At the r2SCAN, against HSE06's band edges level, interstitial Mg in alpha-quartz SiO2 (P3221) shows a donor level below the CBM of 2.09 eV, a defect acceptor level above the valence band edge of 7.45 eV and a depth of the defect's deepest level from the nearer band edge of 2.09 eV.

At the a hydrogen-like model (on r2SCAN's band mass) level, a Cl_O center in BaSr2O3 (P-3m1) (remark: a hydrogen-like estimate) shows a donor level below the CBM of 0.01 eV and a depth of the defect's deepest level from the nearer band edge of 0.01 eV.

According to r2SCAN+rVV10, against HSE06's band edges, a K_i center in In7Te10 (R32) has a donor level below the CBM of 0.16 eV, a defect acceptor level above the valence band edge of 1.56 eV and a depth of the defect's deepest level from the nearer band edge of 0.16 eV.

At the r2SCAN, against HSE06's band edges level, a Cu_i center in MgBeSn2P4 (I-4) shows a donor level below the CBM of 0.13 eV, a defect acceptor level above the valence band edge of 1.74 eV and a depth of the defect's deepest level from the nearer band edge of 0.13 eV.

According to r2SCAN, against HSE06's band edges, vanadium incorporated on the silicon sublattice in 2H-carborundum has a donor level below the CBM of 1.75 eV, a defect acceptor level above the valence band edge of 2.14 eV and a depth of the defect's deepest level from the nearer band edge of 1.42 eV.

According to r2SCAN+rVV10, against HSE06's band edges, Mn on Si's site in Ag2CdSiTeSe3 (Cm) has a donor level below the CBM of 1.16 eV, a defect acceptor level above the valence band edge of 0.47 eV and a depth of the defect's deepest level from the nearer band edge of 0.47 eV.

According to r2SCAN, against HSE06's band edges, a Na_i center in polar orthorhombic zirconium(IV) oxide has a donor level below the CBM of 0.65 eV, a defect acceptor level above the valence band edge of 4.90 eV and a depth of the defect's deepest level from the nearer band edge of 0.65 eV.

At the r2SCAN+rVV10, against HSE06's band edges level, an As_Se center in HgZn2Se3 (Cc) shows a donor level below the CBM of 1.26 eV, a defect acceptor level above the valence band edge of 0.37 eV and a depth of the defect's deepest level from the nearer band edge of 0.37 eV.

At the r2SCAN, against HSE06's band edges level, a H_i center in Pb2Pa2O7 (Cmmm) shows a donor level below the CBM of 0.66 eV, a depth of the defect's deepest level from the nearer band edge of 0.66 eV, a defect acceptor level above the valence band edge of 2.54 eV and a formation energy of interstitial H⁺ with the Fermi level at the valence band maximum of -1.09 eV.

At the r2SCAN, against HSE06's band edges level, a H_i center in kesterite Cu2BeSnSe4 shows a donor level below the CBM of 0.13 eV, a depth of the defect's deepest level from the nearer band edge of 0.13 eV, a defect acceptor level above the valence band edge of 1.07 eV and a formation energy of interstitial H⁺ with the Fermi level at the valence band maximum of 1.06 eV.

According to r2SCAN, against HSE06's band edges, a Co_Ti center in Ruddlesden-Popper Ca3Ti2O7 has a donor level below the CBM of 2.89 eV, a defect acceptor level above the valence band edge of 1.74 eV and a depth of the defect's deepest level from the nearer band edge of 1.74 eV.

According to r2SCAN, against HSE06's band edges, a Mg_i center in zinc carbodiimide (I-42d) has a donor level below the CBM of 1.66 eV and a depth of the defect's deepest level from the nearer band edge of 1.66 eV.